Simulation summary

| Crystal | Symmetry | Theory | Result |
|---|---|---|---|
| RbAlHf2SO5 | Pmmm | PBE | mean S NN distance 2.333 Å |
| Sb4Se2STe3 | Cm | PBEsol | mean S NN distance 2.620 Å; mean Se NN distance 2.678 Å |